Computed values

[r2SCAN meta-GGA] Ni₈Fe₃ in C2/m: bulk modulus B = 208 GPa
[r2SCAN meta-GGA] antiperovskite InLu₃N in Pm-3m: bulk modulus B = 104 GPa
[r2SCAN meta-GGA] scandium thiophosphate in P2₁/c: bulk modulus B = 10 GPa
[DFT (PBEsol)] FeTi₃N in Pm-3m: bulk modulus B = 185 GPa